According to r²SCAN+rVV10, a free-standing (110) film of 8 cation layers cut from monoclinic (P21/c) ZrO2 (with 3 HF taken up on each face per 39 Å² cell) (remark: not checked against measurements) has a spacing between cation layers 1 and 2 (counted from the surface, mean of both faces) of 1.587 Å, a spacing between cation layers 2 and 3 (counted from the surface, mean of both faces) of 2.069 Å, a spacing between cation layers 3 and 4 (counted from the surface, mean of both faces) of 1.557 Å and a spacing between cation layers 4 and 5 (counted from the surface, mean of both faces) of 2.092 Å.

At the r²SCAN+rVV10 level, a free-standing (110) film of 8 cation layers cut from polar orthorhombic (Pca21) HfO2 (polar axis c, at -3% biaxial strain, bare) (remark: not checked against measurements; it may have no barrier to the lower form; only metastable) shows a spacing between cation layers 1 and 2 (counted from the surface, mean of both faces) of 1.390 Å, a spacing between cation layers 2 and 3 (counted from the surface, mean of both faces) of 2.193 Å, a spacing between cation layers 3 and 4 (counted from the surface, mean of both faces) of 1.567 Å and a spacing between cation layers 4 and 5 (counted from the surface, mean of both faces) of 2.103 Å.